First-principles data

| formula | symmetry | functional | remark | formation energy [eV/atom] |
|---|---|---|---|---|
| Hf4Ni4Al2SbAs | I-4 | r²SCAN | - | -0.7 |
| Ti2Mo5 | R-3m, #166 | HSE | doubtful: it includes the strain energy of another functional's geometry | -0.1 |
| In2Ga3Al2P7 | R3m, #160 | WC | doubtful: it includes the strain energy of another functional's geometry | -0.4 |
| Pd5Te | Cmmm, #65 | GGA-PBEsol | - | -0.2 |
| NaLiCO3 | P63/mmc, #194 | GGA-PBEsol | - | -1.7 |
| SrGa6 | P4/nbm, #125 | SevenNet-l3i5 (machine-learned potential) | - | -0.3 |
| Mg2CdS2Se | Cmc21, #36 | HSE | - | -1.3 |
| Hf7ZrFe2Ni2As4 | Cm | BEEF-vdW | doubtful: it includes the strain energy of another functional's geometry | -0.7 |
| InSb3S6 | P21/m, #11 | MS0 | doubtful: it includes the strain energy of another functional's geometry | -0.2 |
| Sr2Au3Ga6 | P-62m, #189 | MACE-MPA-0 (machine-learned potential) | - | -0.5 |
| Y2Rh3Si | P63/mmc, #194 | r²SCAN | - | -1.0 |
| YAgSnTe3 | P21/m, #11 | HSE | - | -0.8 |